Computed values

A Sb_{Ga} center in ordered Ga0.25Al0.75P (P-43m) (ordered alloy, chemical potentials referenced to the elemental phases) was studied in HSE06 (remark: not checked against measurements), where its defect formation enthalpy with the Fermi energy at midgap equals 2.68 eV, its ground-state defect charge for E_F − E_V = E_g/2 equals 2 e, its energy of formation for net charge +2 with the electron chemical potential at the VBM equals 0.38 eV, its energy of formation for net charge +1 with the electron chemical potential at the VBM equals 1.56 eV and its energy of formation for net charge 0 with the electron chemical potential at the VBM equals 3.15 eV. Within rev-vdW-DF2 with HSE06 band edges, a Te_{Se} center in wurtzite cadmium selenide (using elemental reference phases for the atomic chemical potentials) (remark: not checked against measurements) is found to have a defect formation enthalpy with the Fermi energy at midgap of 0.55 eV and a ground-state defect charge for E_F − E_V = E_g/2 of 0.00 e.